Calculated properties

When thermal ALD of Pt on Pt(111) from Pt(CH3)3Cp, then N2H4 (doses: 10 Pa for 2 s then 100 Pa for 10 s, with 5 s purges) is calculated with a mean-field microkinetic model on RPBE//rev-vdW-DF2 (worse than guessing on published processes) (remark: this model missed its lab check; the precursor already loosens a ligand as it lands; the model has no sink for the precursor's carbon, so any that stays limits growth; no growth of Pt; that may be false, as this functional puts deposition too far uphill), the net growth per cycle (GPC) of Pt at 100 °C is 0.00 atoms/nm², the net growth per cycle (GPC) of Pt at 200 °C is 0.00 atoms/nm², the net growth per cycle (GPC) of Pt at 300 °C is 0.00 atoms/nm² and the net growth per cycle (GPC) of Pt at 400 °C is 0.00 atoms/nm². When the removal of one surface atom as H2O(g) on NH2-functionalized reconstructed α-cristobalite SiO2(101) after adsorbing 2.5 HF per square nanometre (1.63 nm² cell) is calculated with HSE06//r2SCAN+rVV10 (remark: not checked against measurements; an upper bound; the surface is metastable, as it has a lower form), the ΔE_rem (minimum over sites found, any ligands supplied by the surface) is 5.14 eV. We ran PBE0-D3(BJ)//ωB97X-D3(BJ) on the gas-phase addition CrO2Cl2 + NH3 → CrO(NH2)(OH)Cl2 (remark: not checked against measurements; spin-contaminated; hybrids probably favor this open-shell state too much) and found that its heat of reaction ΔH at 298 K is 21.7 kJ/mol. We ran rev-vdW-DF2 on bilayer α-In2Se3-type Al2Se3 with neither fourfold side at the interface, sliding from AbBcA BaCcB to AbBcA CbAaC stacking (sites lettered from the bottom, anions in capitals) (remark: not checked against measurements; sensitive to the choice of valence shells; a change to the β form may be easier than sliding) and found that its potential energy barrier for sliding one layer over the other is 15.53 meV per unit cell and its area-normalized sliding barrier is 1.265 meV/Å^2. We ran r2SCAN on HSE06 geometries on a Ta–La defect pair (TaHf–LaHf) in o-hafnium oxide in Pca21, no. 29 (charge -1, spin 1/2, about C1 symmetry, nucleus: La with 8 O at 2.21 to 2.89 Å, part of the defect, 3.57 Å from the atom with the most spin) (remark: hardly checked against measurements for such a metal; the electron may be partly the host's own; the isotropic part lacks core polarization) and found that its A_iso(¹³⁹La) is -9.10 MHz and its ¹³⁹La dipolar hyperfine term A_dip (A∥ = A_iso + 2A_dip) is 1.14 MHz. When an O vacancy near the interface of SiO2 on Ge(001) (0.5 Å into the amorphous SiO2 from interface 1, total charge 0, reaction: Si-Ge + H2 → Si-H + H-Ge) is calculated with RPBE (remark: one path at one site in one model; an end point may not be fully relaxed; may include a change elsewhere in the stack; more than one step, with one saddle converged; not checked against measurements), the reverse reaction barrier is 1.41 eV. When gaseous NbCl5(py) (name: pentachloro(pyridine)niobium) is calculated with binary-encounter-Bethe (BEB) theory on G0W0 levels//ωB97X-D3(BJ) (remark: not checked against measurements), the Maxwellian-averaged ionization rate coefficient at an electron temperature of 2 eV is 8e-16 m³/s, the Maxwellian-averaged ionization rate coefficient at an electron temperature of 3 eV is 7.2e-15 m³/s, the Maxwellian-averaged ionization rate coefficient at an electron temperature of 5 eV is 4.9e-14 m³/s and the Maxwellian-averaged ionization rate coefficient at an electron temperature of 10 eV is 2.5e-13 m³/s. We ran PBEsol ΔSCF on r2SCAN+rVV10 geometries on a C atom (bonded to 2 H and 2 C; one of 2 alike) of intact adsorbed (benzene)(1,3-cyclohexadiene)ruthenium on Ru(0001) surface with a 1/4 ML p(2×2) oxygen adlayer in hcp hollow sites (coverage 0.99 per nm²) (remark: not checked against measurements; partly dissociated, with a bond stretched by over 18%; at best metastable, as a reacted form is lower) and found that its core-level C 1s binding-energy shift (relative to C bonded to 2 H and 2 C in gaseous Ru(C6H6)(chd), after adding the adsorbate-free surface's work function) is 0.07 eV. When an In atom (bonded to 6 O; 3.82 Å from the defect) at an O vacancy with one H 2.5 Å away (charge -1; as H on metal; the missing O was bonded to 3 In and 1 Zn; the metals nearest to the vacant site are In at 1.6 Å, In at 1.8 Å, Zn at 2.7 Å, In at 2.7 Å and In at 3.3 Å) in amorphous In-Ga-Zn-O (In:Ga:Zn = 5:1:3) is calculated with HSE06 on r2SCAN geometries (remark: such values missed their lab check, which had only other elements; a learned potential made the glass; metals trap two of the electrons, and in HSE06 such forms are almost never as stable as charge +1), the ¹¹⁵In quadrupolar coupling constant C_Q is -42 MHz. We ran PBEsol on interstitial As diffusion in BN (boron nitride) in F-43m, no. 216 (path: the lowest for long-range travel, charge -1) (remark: a rival form or path lies close; not checked against measurements) and found that its minimum eigenvalue of ΔP_ij = P_ij(saddle) − ⟨P_ij(ground state)⟩, averaged over orientations, P being the elastic dipole tensor (positive for expansion) is -17.8 eV, its middle eigenvalue of ΔP = P_saddle − ⟨P_ground state⟩, with ⟨ ⟩ the average over orientations (positive for lattice expansion) is -2.0 eV and its max. principal value of the migration dipole tensor, transition state minus orientational average of the ground state (> 0 for expansion) is 20.5 eV. When a Zn atom (with a share of the trapped electrons; neighbours O at 2.02, 2.02 and 2.07 Å; nearest metal Ga at 2.44 Å; 1.59 Å from the defect) at an O vacancy (charge 0; the missing O was bonded to 1 Ga and 3 Zn; nearest metals Ga at 1.5 Å, Zn at 1.6 Å, Zn at 2.7 Å, Zn at 2.8 Å and Zn at 3.1 Å) in amorphous Ga-Zn oxide (Ga:Zn = 1:5) is calculated with LAK on r2SCAN geometries (remark: such values missed their lab check; a learned potential made the glass), the ⁶⁷Zn quadrupole coupling constant (C_Q) is -18.1 MHz and the asymmetry η_Q of the quadrupole coupling tensor is 0.39. We ran r2SCAN+rVV10 on rev-vdW-DF2 geometries on an ordered monolayer of the alcohol C18H38O (R-OH → RO* + ½ H2, R = octadecyl) on bare Ir(111) (4.49 molecules per nm², 2 per cell) (remark: not checked against measurements; a thicker slab probably binds a little more strongly) and found that its reaction energy per molecule relative to the uncoated surface and gas-phase molecules (negative = favorable) is -1.59 eV.